Calculated properties

compound & case & functional & remark & ΔE$_b$ for electron capture, q = -1 (classical, from potential energy curves along the configuration coordinate) [eV] \\
\hline
monoclinic HfO$_2$ & $\mathrm{V_{O}}$–$\mathrm{Nb_{Hf}}$ pair, 4-fold Hf-coordinated O site, mean distance 2.20 Å, total magnetic moment 2 μB for q = -1 and 1 μB for q = -2 & r2SCAN & such barriers missed their lab check, and real ones can be far lower & 0.14 \\